Calculations on L12 ScRh3 with r2SCAN yield a free-carrier plasma energy without interband screening of 5.98 eV, a lowest plasmon energy of 9.65 eV, a Q_LSP (−ε′/ε″) at 633 nm of 0.96, a solar absorptivity of the opaque material of 29 %, a daylight transmittance of a 10 nm film of 21 % and an average interband dielectric loss factor ε″ over the 800–2500 nm band of 61.

Calculations on tetragonal Hf2NbAu (No. 123) with r2SCAN yield a free-carrier plasma energy without interband screening of 5.40 eV, a minimum Drude plasma frequency over polarization directions of 4.51 eV, a lowest plasmon energy of 14.93 eV, a Q_LSP (−ε′/ε″) at 633 nm of 0.15, a solar absorptivity of the opaque material of 39 % and a daylight transmittance of a 10 nm film of 27 %.

Calculations on orthorhombic YRuSi (No. 62) with r2SCAN yield a free-carrier plasma energy without interband screening of 2.91 eV, a minimum Drude plasma frequency over polarization directions of 1.98 eV, a lowest plasmon energy of 17.95 eV, a solar absorptivity of the opaque material of 49 %, a daylight transmittance of a 10 nm film of 28 % and a width of the hyperbolic region of 0.00 eV.

Calculations on rhombohedral Ni3PtSe8 (No. 166) with r2SCAN+rVV10 yield a free-carrier plasma energy without interband screening of 2.57 eV, a lowest plasmon energy of 20.55 eV, a solar absorptivity of the opaque material of 51 %, a daylight transmittance of a 10 nm film of 25 %, a width of the hyperbolic region of 0.00 eV and an average interband dielectric loss factor ε″ over the 800–2500 nm band of 19.

Calculations on tetragonal Hf2Ni2Rh4B (No. 139) with r2SCAN yield a free-carrier plasma energy without interband screening of 3.14 eV, a minimum Drude plasma frequency over polarization directions of 2.67 eV, a lowest plasmon energy of 22.46 eV, a solar absorptivity of the opaque material of 46 %, a daylight transmittance of a 10 nm film of 16 % and a width of the hyperbolic region of 0.00 eV.

With r2SCAN, we obtain for orthorhombic BaPd6Au6 (No. 71) a free-carrier plasma energy without interband screening of 4.21 eV, a minimum Drude plasma frequency over polarization directions of 3.94 eV, a Q_LSP (−ε′/ε″) at 633 nm of 0.35, a solar absorptivity of the opaque material of 39 %, a daylight transmittance of a 10 nm film of 34 % and a width of the hyperbolic region of 0.00 eV.

Calculations on Y6RuZn5 (Cmmm) with r2SCAN yield a free-carrier plasma energy without interband screening of 3.16 eV, a minimum Drude plasma frequency over polarization directions of 2.80 eV, a lowest plasmon energy of 12.75 eV, a solar absorptivity of the opaque material of 45 %, a daylight transmittance of a 10 nm film of 27 % and a width of the hyperbolic region of 0.00 eV.

Calculations on orthorhombic Fe5Si (No. 65) with r2SCAN yield a free-carrier plasma energy without interband screening of 4.93 eV, a minimum Drude plasma frequency over polarization directions of 4.44 eV, a lowest plasmon energy of 18.43 eV, a Q_LSP (−ε′/ε″) at 633 nm of 0.24, a solar absorptivity of the opaque material of 38 % and a daylight transmittance of a 10 nm film of 25 %.

With r2SCAN, we obtain for trigonal ZnNb6Te8 (No. 147) a free-carrier plasma energy without interband screening of 1.73 eV, a minimum Drude plasma frequency over polarization directions of 0.83 eV, a lowest plasmon energy of 18.70 eV, a solar absorptivity of the opaque material of 55 %, a daylight transmittance of a 10 nm film of 28 % and a width of the hyperbolic region of 0.07 eV.

Calculations on orthorhombic YSc2Zn (No. 71) with r2SCAN yield a free-carrier plasma energy without interband screening of 2.81 eV, a minimum Drude plasma frequency over polarization directions of 2.38 eV, a lowest plasmon energy of 12.85 eV, a solar absorptivity of the opaque material of 45 %, a daylight transmittance of a 10 nm film of 29 % and a width of the hyperbolic region of 0.00 eV.

Calculations on tetragonal TmCo2B2C (No. 139) with r2SCAN yield a free-carrier plasma energy without interband screening of 3.22 eV, a minimum Drude plasma frequency over polarization directions of 2.65 eV, a lowest plasmon energy of 20.01 eV, a solar absorptivity of the opaque material of 42 %, a daylight transmittance of a 10 nm film of 20 % and a width of the hyperbolic region of 0.00 eV.

Calculations on PdAuZnGa (F-43m) with r2SCAN yield a free-carrier plasma energy without interband screening of 8.44 eV, a lowest plasmon energy of 12.08 eV, a Q_LSP (−ε′/ε″) at 633 nm of 2.2, a solar absorptivity of the opaque material of 25 %, a daylight transmittance of a 10 nm film of 51 % and an average interband dielectric loss factor ε″ over the 800–2500 nm band of 6.5.

With r2SCAN, we obtain for ScCd2Sn (P4/mmm) a free-carrier plasma energy without interband screening of 5.29 eV, a minimum Drude plasma frequency over polarization directions of 4.77 eV, a lowest plasmon energy of 12.18 eV, a Q_LSP (−ε′/ε″) at 633 nm of 0.46, a solar absorptivity of the opaque material of 36 % and a daylight transmittance of a 10 nm film of 20 %.

Calculations on orthorhombic SrNiSn2 (No. 63) with r2SCAN yield a free-carrier plasma energy without interband screening of 4.38 eV, a minimum Drude plasma frequency over polarization directions of 3.84 eV, a lowest plasmon energy of 12.47 eV, a solar absorptivity of the opaque material of 47 %, a daylight transmittance of a 10 nm film of 37 % and a width of the hyperbolic region of 0.00 eV.

Calculations on tetragonal TiNb2Zn (No. 123) with r2SCAN yield a free-carrier plasma energy without interband screening of 4.41 eV, a minimum Drude plasma frequency over polarization directions of 4.19 eV, a lowest plasmon energy of 16.78 eV, a Q_LSP (−ε′/ε″) at 633 nm of 0.01, a solar absorptivity of the opaque material of 36 % and a daylight transmittance of a 10 nm film of 18 %.

Calculations on Sr2Rh5Zn5 (Pmmm) with r2SCAN yield a free-carrier plasma energy without interband screening of 3.88 eV, a minimum Drude plasma frequency over polarization directions of 2.94 eV, a lowest plasmon energy of 12.66 eV, a Q_LSP (−ε′/ε″) at 633 nm of 0.53, a solar absorptivity of the opaque material of 37 % and a daylight transmittance of a 10 nm film of 29 %.

Calculations on Ba3Pd4Zn2In2 (P-3m1) with r2SCAN yield a free-carrier plasma energy without interband screening of 3.71 eV, a minimum Drude plasma frequency over polarization directions of 2.89 eV, a lowest plasmon energy of 6.40 eV, a Q_LSP (−ε′/ε″) at 633 nm of 0.51, a solar absorptivity of the opaque material of 39 % and a daylight transmittance of a 10 nm film of 34 %.

With r2SCAN, we obtain for tetragonal Ti3Mn2Ru (No. 123) a free-carrier plasma energy without interband screening of 4.43 eV, a minimum Drude plasma frequency over polarization directions of 3.48 eV, a lowest plasmon energy of 10.59 eV, a solar absorptivity of the opaque material of 43 %, a daylight transmittance of a 10 nm film of 21 % and a width of the hyperbolic region of 0.00 eV.

With r2SCAN, we obtain for tetragonal Al2SbO6 (No. 136) a free-carrier plasma energy without interband screening of 1.65 eV, a minimum Drude plasma frequency over polarization directions of 1.19 eV, a lowest plasmon energy of 1.09 eV, a width of the transparency window above the plasmon of 0.02 eV, a solar absorptivity of the opaque material of 83 % and a daylight transmittance of a 10 nm film of 90 %.

With r2SCAN, we obtain for tetragonal TiV2Cr (No. 123) a free-carrier plasma energy without interband screening of 5.04 eV, a minimum Drude plasma frequency over polarization directions of 4.44 eV, a lowest plasmon energy of 9.89 eV, a solar absorptivity of the opaque material of 43 %, a daylight transmittance of a 10 nm film of 19 % and a width of the hyperbolic region of 0.00 eV.

Calculations on monoclinic Zr2Mo3Si4 (No. 14) with r2SCAN yield a free-carrier plasma energy without interband screening of 2.88 eV, a minimum Drude plasma frequency over polarization directions of 2.73 eV, a lowest plasmon energy of 20.06 eV, a Q_LSP (−ε′/ε″) at 633 nm of 0.05, a solar absorptivity of the opaque material of 43 % and a daylight transmittance of a 10 nm film of 26 %.

With r2SCAN, we obtain for tetragonal Sc4Cu3Al (No. 123) a free-carrier plasma energy without interband screening of 4.12 eV, a minimum Drude plasma frequency over polarization directions of 3.71 eV, a lowest plasmon energy of 13.28 eV, a Q_LSP (−ε′/ε″) at 633 nm of 0.01, a solar absorptivity of the opaque material of 46 % and a daylight transmittance of a 10 nm film of 39 %.

With r2SCAN, we obtain for ScZr5Ru4 (P4/mmm) a free-carrier plasma energy without interband screening of 2.93 eV, a minimum Drude plasma frequency over polarization directions of 2.39 eV, a lowest plasmon energy of 12.39 eV, a solar absorptivity of the opaque material of 44 %, a daylight transmittance of a 10 nm film of 20 % and a width of the hyperbolic region of 0.00 eV.

With r2SCAN+rVV10, we obtain for trigonal Sc4C2F3 (No. 164) a free-carrier plasma energy without interband screening of 2.94 eV, a minimum Drude plasma frequency over polarization directions of 0.38 eV, a lowest plasmon energy of 1.28 eV, a width of the transparency window above the plasmon of 0.00 eV, a solar absorptivity of the opaque material of 69 % and a daylight transmittance of a 10 nm film of 63 %.